{"formula": "polar o-ZrO₂ with 6.25% of the cations replaced by Ga and 1.56% of the O sites left vacant as compensation", "case": "single-domain (001) epitaxial film at 0% in-plane biaxial strain, single Zr₃₀Ga₂O₆₃ SQS, 1 ∥ long axis, 3 ∥ polarization defined relative to the fluorite phase", "xc": "LDA", "remark": "not checked against measurements", "C11 [GPa]": 345, "C22 [GPa]": 390, "C33 [GPa]": 391, "C23 [GPa]": 137, "C13 [GPa]": 118, "C12 [GPa]": 148}
{"formula": "bare amorphous InGaZnO4", "case": "Ru atom (bonded to 10 C, and to In of the surface) of intact adsorbed RuCp2, coverage 0.86 per nm²", "xc": "HSE06 ΔSCF on r2SCAN+rVV10 geometries", "remark": "not checked against measurements; one small patch, and a learned potential made the glass; a bond of the surface opens; less sure for a transition metal in a compound", "core-level Ru 3d5/2 binding-energy shift (relative to Ru bonded to 10 C in gaseous RuCp2) [eV]": 1.69}
{"formula": "aqueous oxidation of the Si-Si bond of SiH2(OH)-Si(GeH3)3 (a cluster model of SiGe) by peracetic acid", "case": "1 M etchant, 3 extra explicit solvent waters, competing path to the lowest found, oxidation in multiple steps", "xc": "ωB97M-V/C-PCM//B3LYP-D4", "remark": "this method missed its lab check", "free energy of activation ΔG_act (25 °C, max. rise from reactants or any prior minimum) [kJ/mol]": 96.2}
{"formula": "B interstitial at the coincidence-lattice interface between tetragonal WSi₂(110) and Si-terminated 3C-SiC(111)", "case": "A = 0.71 nm² per solute, coincidence lattice of 4:9 surface meshes, azimuthal rotation 0.2°, SiC strained by -1.7% and -2.5%", "xc": "RPBE", "remark": "the same calculation in r2SCAN missed its lab check; an idealized interface, with no sites tried inside the SiC", "Rice-Wang change in work of separation per solute atom, solute on the WSi₂ fracture surface (negative if embrittling) [eV]": -0.30}
{"formula": "Ge₄Se₃S", "sg": "P1̄", "case": "point defect B_{Ge}, atomically ordered alloy, substitution at the 2i Wyckoff site, 3 neighbouring Se atoms, average site–Se distance 2.55 Å", "xc": "HSE", "shortest B–Se bond length, q = +1 [angstrom]": 1.94, "B off-site displacement, q = +1 [angstrom]": 1.19, "shortest B–Se bond length, q = -1 [angstrom]": 2.06, "B off-site displacement, q = -1 [angstrom]": 0.56}
{"formula": "an isolated pair of neutral Cl and Sn atoms", "case": "lowest electronic state found, relative to the separate atoms", "xc": "scalar-relativistic r2SCAN", "remark": "not checked against measurements", "interaction energy at a separation of 0.25 Å [eV]": 8925.4, "interaction energy at a separation of 0.3 Å [eV]": 5963.1, "interaction energy at a separation of 0.35 Å [eV]": 4072.8, "interaction energy at a separation of 0.4 Å [eV]": 2855.4, "interaction energy at a separation of 0.45 Å [eV]": 2068.9, "interaction energy at a separation of 0.5 Å [eV]": 1542.0}
{"formula": "(011̄2) surface of α-AlF₃ at its hexacoordinate site", "case": "ligand transfer F* + Si(CH3)4 → CH3* + SiF(CH3)3, which hands CH3 to a top Al atom (originally bonded to 6 F), periodic surface cell, 1.92 nm² in area", "xc": "HSE06-D3(BJ)//r2SCAN+rVV10", "remark": "r2SCAN+rVV10 missed its lab check on barriers; a lower path may exist", "activation barrier relative to the adsorbed state [eV]": 2.48, "saddle-point energy relative to the separated reactants [eV]": 1.59, "reverse barrier from the adsorbed products [eV]": 1.26}
{"formula": "clean AlAs(110) surface", "case": "reaction Mg (adatom) + Al (top layer) → Mg (top layer) + Al (adatom) (an adatom's exchange into the top layer), slab model with a 1.36 nm² lateral cell", "xc": "rev-vdW-DF2//r2SCAN+rVV10", "remark": "not checked against measurements; its electronic state is in doubt", "energy barrier [eV]": 1.80, "activation energy for the back reaction [eV]": 1.32}
{"formula": "clean wurtzite ZnO(101̄0)", "case": "surface Zn atom (bonded to 2 O, and to N of the adsorbate; 0.2 Å above the adsorbate-free surface's top heavy atom) beside the adsorbed product of the step Hf(NMe2)4 → Hf(NMe2)3* + NMe2*, adsorbed at a surface density of 0.75 × 10¹⁴ per cm²", "xc": "HSE06 ΔSCF on r2SCAN+rVV10 geometries", "remark": "its lab check passed, but had no case like this; its calibration, in a metal, may not carry over; the product may have lower forms", "Zn 2p3/2 BE (vs. E_vac of the adsorbate-free surface, one-point calibration to experiment) [eV]": 1026.47}
{"formula": "freestanding (110)-oriented monoclinic ZrO₂ (P21/c) thin film with a thickness of 8 cation layers", "case": "without adsorbed species", "xc": "r2SCAN+rVV10", "remark": "this method missed its lab check", "percent change in the distance between cation planes 1 and 2 with respect to the bulk (counting inward from each surface and averaging the two) [%]": -16.5, "percent change in the distance between cation planes 2 and 3 with respect to the bulk (counting inward from each surface and averaging the two) [%]": 7.4, "percent change in the distance between cation planes 3 and 4 with respect to the bulk (counting inward from each surface and averaging the two) [%]": -5.4, "percent change in the distance between cation planes 4 and 5 with respect to the bulk (counting inward from each surface and averaging the two) [%]": 3.2}
{"formula": "non-crystalline Ta₃N₅", "case": "one H2O molecule, most stable site in a single supercell, center 2.36 Å from the nearest unperturbed host atom, shortest guest–host distance d(H–N) = 1.85 Å, static", "xc": "r2SCAN+rVV10", "remark": "a learned potential made the glass; bonds of the glass change; for the intact gas, which may also react with the glass", "ω_harm of the guest (7th highest mode, fixed host) [cm-1]": 410, "ω_harm of the guest (8th highest mode, fixed host) [cm-1]": 310, "ω_harm of the guest (9th highest mode, fixed host) [cm-1]": 180}
{"formula": "MoO₂I₂ + SiH₄ → Mo(SiH₃O)(OH)I₂ (addition, gas phase)", "xc": "transition-state theory with Eckart tunneling on PW6B95-D3(BJ)//ωB97X-D3(BJ)", "remark": "not checked against measurements; needs a change of spin, so may be far slower; may be far slower at low pressure; a path in another spin may be far faster", "log10 of the singlet-channel high-pressure limiting rate coefficient in cm³ molecule⁻¹ s⁻¹ at 100 °C": -36.4, "log10 of the singlet-channel high-pressure limiting rate coefficient in cm³ molecule⁻¹ s⁻¹ at 200 °C": -31.8, "log10 of the singlet-channel high-pressure limiting rate coefficient in cm³ molecule⁻¹ s⁻¹ at 300 °C": -28.6, "log10 of the singlet-channel high-pressure limiting rate coefficient in cm³ molecule⁻¹ s⁻¹ at 400 °C": -26.4}